Simulation summary

According to HSE06 on r2SCAN+rVV10 geometries, a bilayer of PtSSe (Se-Pt-S from the bottom) on PtSSe (S-Pt-Se from the bottom) in AbC AcB stacking (site order: bottom to top, uppercase = anion) (remark: not checked against measurements) has a theoretical band gap of 1.73 eV.
According to r2SCAN, polar orthorhombic (Pca21) ZrO2 with Nd on 6.25% of the cation sites and compensating vacancies on 1.56% of the O sites (clamped to the polar phase's (111) plane at -2% biaxial strain, in its own lowest orientation, one quasi-random Zr30Nd2O63 cell) (remark: not checked against measurements; 4f levels left out) has a theoretical band gap (counting any defect levels) of 4.09 eV.
At the PBEsol level, (Zn, Nb) co-doped BaTiO₃ perovskite (1 Zn and 2 Nb on Ti sites per 8 f.u.) (lowest-energy configuration found, relaxed to zero stress, space group Cm) (remark: not checked against measurements) shows a theoretical band gap of 1.80 eV.
According to HSE06 on r2SCAN+rVV10 geometries, Sn-doped polar orthorhombic HfO₂ (Pca2₁) with Sn on 6.25% of cation sites ((001)-oriented film at 0% epitaxial strain, biaxial, one Hf₃₀Sn₂O₆₄ special quasirandom structure, uniform switching in which polar layers become spacers and vice versa) has a theoretical band gap (at the transition state) of 5.81 eV.
According to HSE06 on r2SCAN+rVV10 geometries, Li/Hf co-substituted wurtzite GaN with cation-site fractions of 4.17% Li and 8.33% Hf (fully relaxed, one Ga₄₂Hf₄Li₂N₄₈ SQS, uniform switching through the layered hexagonal (P6_3/mmc) structure) has a theoretical band gap (at the transition state) of 2.46 eV.
According to HSE06 on r2SCAN+rVV10 geometries, wurtzite-type ZnO with cadmium substituted on 25% of the cation sites ((0001) film under +2% biaxial strain, one quasirandom Zn₃₆Cd₁₂O₄₈ supercell, lowest of the unconstrained polarization-reversal paths found, 48 f.u. reversed) has a theoretical band gap (at the transition state) of 2.06 eV.
At the HSE06 on r2SCAN+rVV10 geometries level, Ce-doped polar orthorhombic HfO₂ (Pca2₁) with Ce on 12.5% of cation sites ((001) film under 0% biaxial strain, one quasirandom Hf₂₈Ce₄O₆₄ supercell, lowest of the unconstrained polarization-reversal paths found, 32 f.u. reversed) shows a theoretical band gap (at the transition state) of 3.97 eV.
According to HSE06 on r2SCAN+rVV10 geometries, wurtzite AlN with Mg on 16.7% of the cation sites and Hf on 16.7% of the cation sites ((0001) film at -3% biaxial strain, one quasi-random Al32Mg8Hf8N48 cell, uniform polarization reversal through the layered hexagonal structure) has a theoretical band gap (at the transition state) of 2.23 eV.
According to r2SCAN, Sr/Zr co-substituted wurtzite GaN with cation-site fractions of 4.17% Sr and 4.17% Zr (fully relaxed Ga₄₄Sr₂Zr₂N₄₈ supercell, one special quasi-random structure) (remark: the same calculation in HSE06 missed its lab check) has a theoretical band gap (counting any defect levels) of 1.97 eV.
According to r2SCAN, B1-phase GaN with Be occupying 8.33% and Hf occupying 8.33% of cation sites (fully relaxed Ga₄₀Be₄Hf₄N₄₈ supercell, one special quasi-random structure) (remark: the same calculation in HSE06 missed its lab check) has a theoretical band gap (counting any defect levels) of 1.83 eV.
According to HSE06 on r2SCAN+rVV10 geometries, polar Pca2₁ Hf₀.₅Zr₀.₅O₂ with cation-site fractions of 6.25% Mg and 12.5% Ta (no applied stress, one quasirandom Hf₁₃Zr₁₃Ta₄Mg₂O₆₄ supercell, single-domain homogeneous reversal, Pbcm-mediated, O crossing from one side of the cation planes to the other) has a theoretical band gap (at the transition state) of 4.61 eV.
At the HSE06 on r2SCAN+rVV10 geometries level, polar Pca2₁ ZrO₂ with cation-site fractions of 3.12% Sr and 6.25% Ta (no applied stress, one quasirandom Zr₂₉Ta₂SrO₆₄ supercell, single-domain homogeneous reversal, Pbcm-mediated, O crossing from one side of the cation planes to the other) shows a theoretical band gap (at the transition state) of 5.17 eV.